DFT results

Crystal; Symmetry; System; Theory; Magnetic moment per atom [μ_B/atom]
MnSb2(111) surface; Pa-3; 7.5 Å film; HSE06 hybrid DFT; 1.13
B2 SmRh; -; -; DFT-LDA; 2.70